Calculated properties

- TlErF4 (Cmcm, #63): r²SCAN shifted to the HSE06 gap (remark: 4f levels left out) onset of direct absorption at 1 per μm 6.02 eV, theoretical onset above band gap 0.61 eV, onset of direct absorption at 10 per μm 6.48 eV, direct absorption at 589 nm 0.00 per μm, efficiency of an ideal solar cell 0.5 μm thick by direct absorption 0.0 %
- Na5Dy4Si4O16F (I-4, #82): r²SCAN shifted to the HSE06 gap (remark: 4f levels left out) onset of direct absorption at 1 per μm 7.01 eV, theoretical onset above band gap 0.35 eV, onset of direct absorption at 10 per μm 7.77 eV, direct absorption at 589 nm 0.00 per μm, efficiency of an ideal solar cell 0.5 μm thick by direct absorption 0.0 %
- cupric selenate (P21/m, #11): r²SCAN shifted to the HSE06 gap onset of direct absorption at 1 per μm 3.87 eV, theoretical onset above band gap 0.06 eV, onset of direct absorption at 10 per μm 3.93 eV, direct absorption at 589 nm 0.00 per μm, efficiency of an ideal solar cell 0.5 μm thick by direct absorption 0.1 %
- Rb3Bi2Br3Cl6 (P321, #150): r²SCAN+rVV10 shifted to the HSE06 gap onset of direct absorption at 1 per μm 3.73 eV, theoretical onset above band gap 0.04 eV, onset of direct absorption at 10 per μm 3.97 eV, direct absorption at 589 nm 0.00 per μm, efficiency of an ideal solar cell 0.5 μm thick by direct absorption 0.4 %
- Fe(N2H4)(PO4) (Pccn, #56): r²SCAN shifted to the HSE06 gap onset of direct absorption at 1 per μm 3.45 eV, theoretical onset above band gap 0.04 eV, onset of direct absorption at 10 per μm 3.85 eV, direct absorption at 589 nm 0.00 per μm, efficiency of an ideal solar cell 0.5 μm thick by direct absorption 1.5 %
- Na5LiFe2(CO3)2(PO4)2 (Pm): r²SCAN+U shifted to the HSE06 gap onset of direct absorption at 1 per μm 5.27 eV, theoretical onset above band gap 1.27 eV, onset of direct absorption at 10 per μm 6.47 eV, direct absorption at 589 nm 0.00 per μm, efficiency of an ideal solar cell 0.5 μm thick by direct absorption 0.0 %
- KNa2Cl3 (P-3m1, #164): r²SCAN shifted to the HSE06 gap onset of direct absorption at 1 per μm 6.46 eV, theoretical onset above band gap 0.03 eV, onset of direct absorption at 10 per μm 7.14 eV, direct absorption at 589 nm 0.00 per μm, efficiency of an ideal solar cell 0.5 μm thick by direct absorption 0.0 %
- NaSmP4O12 (P21/c, #14): r²SCAN shifted to the HSE06 gap (remark: 4f levels left out) onset of direct absorption at 1 per μm 8.14 eV, theoretical onset above band gap 0.44 eV, onset of direct absorption at 10 per μm 8.45 eV, direct absorption at 589 nm 0.00 per μm, efficiency of an ideal solar cell 0.5 μm thick by direct absorption 0.0 %
- MnGa2Cl8 (C2/m, #12): r²SCAN+U+rVV10 shifted to the HSE06 gap onset of direct absorption at 1 per μm 5.40 eV, theoretical onset above band gap 0.45 eV, onset of direct absorption at 10 per μm 6.01 eV, direct absorption at 589 nm 0.00 per μm, efficiency of an ideal solar cell 0.5 μm thick by direct absorption 0.0 %
- C17H16O2 (P21, #4): r²SCAN+rVV10 shifted to the HSE06 gap onset of direct absorption at 1 per μm 3.96 eV, theoretical onset above band gap 0.03 eV, onset of direct absorption at 10 per μm 4.60 eV, direct absorption at 589 nm 0.00 per μm, efficiency of an ideal solar cell 0.5 μm thick by direct absorption 0.0 %
- C6H4Br2O (P21/c): r²SCAN+rVV10 shifted to the HSE06 gap onset of direct absorption at 1 per μm 4.77 eV, theoretical onset above band gap 0.15 eV, onset of direct absorption at 10 per μm 4.86 eV, direct absorption at 589 nm 0.00 per μm, efficiency of an ideal solar cell 0.5 μm thick by direct absorption 0.0 %
- RbNaAgH3 (P21/m, #11): r²SCAN shifted to the HSE06 gap onset of direct absorption at 1 per μm 3.73 eV, theoretical onset above band gap 0.31 eV, onset of direct absorption at 10 per μm 3.77 eV, direct absorption at 589 nm 0.00 per μm, efficiency of an ideal solar cell 0.5 μm thick by direct absorption 0.4 %
- potassium tetrachloridoferrate(III) (Pnna, #52): r²SCAN+U+rVV10 shifted to the HSE06 gap onset of direct absorption at 1 per μm 3.78 eV, theoretical onset above band gap 0.02 eV, onset of direct absorption at 10 per μm 3.86 eV, direct absorption at 589 nm 0.00 per μm, efficiency of an ideal solar cell 0.5 μm thick by direct absorption 0.3 %
- BaCa2MoO6 (R-3, #148): r²SCAN shifted to the HSE06 gap onset of direct absorption at 1 per μm 4.14 eV, theoretical onset above band gap 0.14 eV, onset of direct absorption at 10 per μm 4.34 eV, direct absorption at 589 nm 0.00 per μm, efficiency of an ideal solar cell 0.5 μm thick by direct absorption 0.0 %
- RaCoIO6 (P312, #149): r²SCAN shifted to the HSE06 gap onset of direct absorption at 1 per μm 4.32 eV, theoretical onset above band gap 0.35 eV, onset of direct absorption at 10 per μm 4.52 eV, direct absorption at 589 nm 0.00 per μm, efficiency of an ideal solar cell 0.5 μm thick by direct absorption 0.0 %
- C10H8N4O14SYb2 (C2/c, #15): r²SCAN+rVV10 shifted to the HSE06 gap onset of direct absorption at 1 per μm 3.97 eV, theoretical onset above band gap 0.07 eV, onset of direct absorption at 10 per μm 6.92 eV, direct absorption at 589 nm 0.00 per μm, efficiency of an ideal solar cell 0.5 μm thick by direct absorption 0.0 %
- calcium ethanedioate (Pmna, #53): r²SCAN shifted to the HSE06 gap onset of direct absorption at 1 per μm 5.48 eV, theoretical onset above band gap 0.55 eV, onset of direct absorption at 10 per μm 6.30 eV, direct absorption at 589 nm 0.00 per μm, efficiency of an ideal solar cell 0.5 μm thick by direct absorption 0.0 %
- CoZrSbO6 (P42nm, #102): r²SCAN+U shifted to the HSE06 gap onset of direct absorption at 1 per μm 3.02 eV, theoretical onset above band gap 0.32 eV, onset of direct absorption at 10 per μm 3.37 eV, direct absorption at 589 nm 0.00 per μm, efficiency of an ideal solar cell 0.5 μm thick by direct absorption 4.3 %
- CsCuGaF6 (Imma): r²SCAN shifted to the HSE06 gap onset of direct absorption at 1 per μm 4.69 eV, theoretical onset above band gap 0.15 eV, onset of direct absorption at 10 per μm 6.20 eV, direct absorption at 589 nm 0.00 per μm, efficiency of an ideal solar cell 0.5 μm thick by direct absorption 0.0 %
- C6H18N4O7S2 (P-1, #2): r²SCAN+rVV10 shifted to the HSE06 gap onset of direct absorption at 1 per μm 5.63 eV, theoretical onset above band gap 0.19 eV, onset of direct absorption at 10 per μm 6.99 eV, direct absorption at 589 nm 0.00 per μm, efficiency of an ideal solar cell 0.5 μm thick by direct absorption 0.0 %
- C8H4FNO2 (P21/c, #14): r²SCAN+rVV10 shifted to the HSE06 gap onset of direct absorption at 1 per μm 2.85 eV, theoretical onset above band gap 0.04 eV, onset of direct absorption at 10 per μm 3.01 eV, direct absorption at 589 nm 0.00 per μm, efficiency of an ideal solar cell 0.5 μm thick by direct absorption 6.1 %
- MgGaCrO4 (P4122, #91): r²SCAN+U shifted to the HSE06 gap onset of direct absorption at 1 per μm 5.02 eV, theoretical onset above band gap 0.24 eV, onset of direct absorption at 10 per μm 6.03 eV, direct absorption at 589 nm 0.00 per μm, efficiency of an ideal solar cell 0.5 μm thick by direct absorption 0.0 %
- SrLaNpO6 (P-31c): r²SCAN shifted to the HSE06 gap + SOC onset of direct absorption at 1 per μm 2.78 eV, theoretical onset above band gap 0.04 eV, onset of direct absorption at 10 per μm 4.18 eV, direct absorption at 589 nm 0.00 per μm, efficiency of an ideal solar cell 0.5 μm thick by direct absorption 6.5 %
- Ca4MnO5 (I4/m, #87): r²SCAN+U shifted to the HSE06 gap onset of direct absorption at 1 per μm 5.02 eV, theoretical onset above band gap 0.59 eV, onset of direct absorption at 10 per μm 5.93 eV, direct absorption at 589 nm 0.00 per μm, efficiency of an ideal solar cell 0.5 μm thick by direct absorption 0.0 %